DFT results

| Crystal | Symmetry | System | Theory | Remark | Result | experimental value |
|---|---|---|---|---|---|---|
| monoclinic Sc$_5$InY$_2$N$_8$ | Pm | - | optB88-vdW | doubtful: it includes the strain energy of another functional's geometry | enthalpy of mixing ΔH$_{mix}$ from the P21/m end members Sc$_3$YN$_4$ and In$_3$YN$_4$ 14.34 meV/atom | - |
| cassiterite (SnO$_2$) | - | P replacing O ($\mathrm{P_{O}}$), 1/16 substitution | DFT (PBEsol) | - | a 4.875 Å; cell length c 3.267 Å; average of the 3 shortest interatomic distances from the doping site 2.386 Å; volume change per atom 6.229 % | - |
| (10$\bar{1}$0)-oriented hexagonal RbMnBr$_3$ surface | P6$_3$/mmc | thickness t = 19.8 Å | DFT (PBE) | - | magnetization M 1.00 Bohr magnetons per atom | - |
| trigonal ZnPbNP | P3m1 | - | DFT (PBEsol) | - | ΔH$_f$ 0.32 eV per atom | - |
| trigonal WMo$_3$N$_4$ | P$\bar{3}$m1 | Ta replacing W ($\mathrm{Ta_{W}}$), 1/4 substitution | DFT-LDA | - | density of states within about 0.4 eV of the Fermi energy 0.374 states/eV per atom | - |
| rock-salt AgCl | Fm-3m | - | hybrid DFT (HSE06) | - | calculated energy band gap 2.43 eV | band gap = 3.25 eV (indirect) |
| monoclinic YScAl$_4$N$_6$ | Pm | - | PET-MAD-S 1.6+D3(BJ) (machine-learned potential) | - | bulk elastic modulus 124 GPa | - |
| Ba2HfZrO6 | P4/mmm | N substituting for O (next to 2 Hf), 1 in 18 | PBE0@PBE | - | calculated HOMO-LUMO gap 2.645 eV; net magnetic moment of the simulation cell (spin only) 1 Bohr magnetons; max. atomic spin moment m$_s$ 0.253 Bohr magnetons | - |
| Cu | - | substitutional Fe ($\mathrm{Fe_{Cu}}$), 1/27 substitution | DFT-LDA | doubtful | density of states within about 0.4 eV of the Fermi energy 0.423 states/eV per atom | - |
| trigonal Cd$_4$SSe$_3$ | P3m1 | neutral S vacancy defect ($\mathrm{Vac_{S}}$), 32-atom supercell, referenced to the pure elements | vdW-DF-C09 | doubtful: it includes the strain energy of another functional's geometry | formation energy E$_f$ 3.43 eV | - |
| monoclinic Hf$_3$TaTi$_4$Si$_8$ | Pm | - | DFT (PBEsol) | - | a 5.074 Å; lattice constant b 3.664 Å; cell length c 13.46 Å; ∠(a, c) of the conventional cell 100.3 deg | - |
| rhombohedral Sb$_2$Te$_3$ | R$\bar{3}$m | ultrathin sheet, N = 2 layers | hybrid DFT (HSE06) | - | E$_{vac}$ − E$_{CBM}$ 4.24 eV | - |
| monoclinic WAsI | Pm | - | r2SCAN+D3(BJ) | - | ΔH$_f$ 0.15 eV per atom | - |
| MoSi2-type OsAl$_2$ | - | neutral Al vacancy defect ($\mathrm{Vac_{Al}}$), in-plane strain: -1.6% biaxial, plane: (001), cell size: 27 atoms, μ_Os at the Os-rich limit | DFT (PBEsol) | doubtful: it includes the strain energy of another functional's geometry | formation energy E$_f$ 2.60 eV | - |
| B19 TiPd | Pmma | - | DFT (r2SCAN) | - | density of states within about 0.2 eV of the Fermi energy 1.069 states/eV per atom; average v$_F$ 3.103 10⁵ m/s | - |
| TaNbGa6 | C2/m | neutral Ga vacancy (next to 8 Ga, 2 Nb and 2 Ta), 24-atom cell, from the pure elements | SevenNet-l3i5 (machine-learned potential) | - | formation energy E$_f$ 1.23 eV | - |